First-principles data

SiH2(NMe2)2 adsorbed on Si(100)-(2×1), with one H on each dimer atom, molecularly adsorbed at 0.85 per nm² / r2SCAN+rVV10 / shortest non-bonded adsorbate Si to surface H distance 2.88 Å